- Au2ReTa4 [I4/mmm]: DFT-r2SCAN net magnetic moment μ 0.00 μ_B/atom
- MnNi8Zn3N3 [P4/mmm], neutral N vacancy, N-rich: DFT-r2SCAN formation energy E_f 0.61 eV
- Cs2Pt(CN)4 [I4/mcm], (101) surface: DFT-r2SCAN surface energy σ 0.13 J/m^2
- F3HgRb [Pnma]: DD-r2SCANH with spin-orbit coupling theoretical VBM–CBM gap 4.72 eV
- Al2Ba2O8Si2Te [R-3]: DFT-HSE06 theoretical min. direct gap 3.90 eV, theoretical electronic band gap Eg with SOC included 3.67 eV
- Cl4S8SnZn8 [P-42m]: DFT-HSE06 theoretical VBM–CBM gap 3.11 eV
- Ba2ZnSb2 [Ibam]: r2SCAN+rVV10 crystallographic density Dx 5.45 g/cm3, formation energy ΔEcp relative to the most competing phases -58 meV atom⁻¹, atomisation energy per atom 3.41 eV per atom
- As4ClCs3O12Ta2 [P21/c]: DFT-r2SCAN shear modulus 16 GPa, E 39 GPa